crystal; case; functional; remark; result
low-density a-InGaZnO4 (ρ = 5.24 g/cm³); Zn atom (bonded to 3 O at 1.84 to 1.95 Å), defect-free, quenched sample 5; LAK on r2SCAN geometries; "such values missed their lab check; a learned potential made the glass"; ⁶⁷Zn quadrupole coupling C_Q (eQV_zz/h) 52.3 MHz
non-crystalline In-Zn oxide of metal composition In:Zn = 1:3; Zn atom (bonded to 4 O at 1.94 to 2.02 Å), defect-free, quenched sample 1; r2SCAN; "such values missed their lab check; a learned potential made the glass"; "⁶⁷Zn quadrupole coupling C_Q (eQV_zz/h) 15.9 MHz; EFG asymmetry parameter η 0.71"
a-InGaZnO (In:Ga:Zn = 1:3:6); "Zn atom (bonded to 4 O; to 5 O without the defect; 2.43 Å from the defect) at interstitial H (charge -1; as a hydroxyl; nearest metals Zn at 2.4 Å, Zn at 2.5 Å, Zn at 2.6 Å, Ga at 2.6 Å and Zn at 3.0 Å)"; r2SCAN; "such values missed their lab check; a learned potential made the glass; metals trap two of the electrons, and in HSE06 such forms are almost never as stable as charge +1; includes a lasting rearrangement of the glass"; "⁶⁷Zn quadrupole coupling C_Q (eQV_zz/h) -22.3 MHz; EFG asymmetry parameter η 0.86"
non-crystalline In-Zn oxide of metal composition In:Zn = 1:2; Zn atom (bonded to 5 O at 2.00 to 2.24 Å), defect-free, quenched sample 2; r2SCAN with semicore states; "such values missed their lab check; a learned potential made the glass"; ⁶⁷Zn quadrupole coupling C_Q (eQV_zz/h) -11.2 MHz
a-InGaZnO (In:Ga:Zn = 5:1:6); "Zn atom (bonded to 4 O; 2.24 Å from the defect) at an O vacancy holding one H (charge -1; as H on metal; the missing O was bonded to 1 In and 3 Zn; nearest metals Zn at 1.6 Å, Zn at 1.8 Å, In at 2.0 Å, Zn at 2.2 Å and Zn at 3.1 Å)"; LAK on r2SCAN geometries; "such values missed their lab check; a learned potential made the glass; it may ionize in a larger cell; metals trap two of the electrons, and in HSE06 such forms are almost never as stable as charge +1"; ⁶⁷Zn quadrupole coupling C_Q (eQV_zz/h) -28.8 MHz
a-InGaZnO (In:Ga:Zn = 1:1:4); Zn atom (bonded to 3 O at 1.87 to 2.00 Å), defect-free, quenched sample 1; r2SCAN; "such values missed their lab check; a learned potential made the glass"; "⁶⁷Zn quadrupole coupling C_Q (eQV_zz/h) 46.8 MHz; EFG asymmetry parameter η 0.74"
a-InGaZnO (In:Ga:Zn = 4:2:3); "Zn atom (bonded to 5 O; 2.36 Å from the defect) at interstitial H (charge -1; as a hydroxyl; nearest metals Zn at 2.4 Å, In at 2.6 Å, In at 2.6 Å, In at 3.0 Å and In at 3.0 Å)"; HSE06 on r2SCAN geometries; "such values missed their lab check; a learned potential made the glass; it may ionize in a larger cell; metals trap two of the electrons, and in HSE06 such forms are almost never as stable as charge +1; includes a lasting rearrangement of the glass"; ⁶⁷Zn quadrupole coupling C_Q (eQV_zz/h) -10.9 MHz
a-InGaZnO (In:Ga:Zn = 1:1:2); "Zn atom (bonded to 4 O; 3.29 Å from the defect) at interstitial H (charge +1; as a hydroxyl; nearest metals Zn at 2.3 Å, In at 2.6 Å, In at 2.8 Å, Ga at 2.8 Å and Zn at 3.3 Å)"; HSE06 on r2SCAN geometries; "such values missed their lab check; a learned potential made the glass"; ⁶⁷Zn quadrupole coupling C_Q (eQV_zz/h) 21.0 MHz